Computed values

LAK gives Al4PAs3 in Amm2, No. 38 (at 4 gigapascals) a theoretical lowest direct band-gap energy E_dir of 2.092 eV.

r2SCAN+rVV10 predicts that RbO3 (rubidium ozonide) in P2_1, No. 4 has an average DOS within approximately ±0.2 eV of the Fermi level of 0.804 states/eV per atom.